Simulation summary

intermetallic La<sub>4</sub>Al<sub>3</sub>Ga in Cm, #8 was studied in DFT-r2SCAN, where its ΔE<sub>f</sub> equals -0.49 eV/atom.